{"formula": "nickel ruthenium zinc germanide NiRuZnGe", "sg": "Pmmm", "xc": "r²SCAN", "plasma frequency [eV]": 4.72, "rms Fermi velocity [×10⁵ m/s]": 5.29, "resistivity times mean free path [×10⁻¹⁶ Ω m²]": 13.6, "lowest plasma frequency [eV]": 3.93, "highest plasma frequency [eV]": 5.37, "resistivity times mean free path along best axis [×10⁻¹⁶ Ω m²]": 11.8}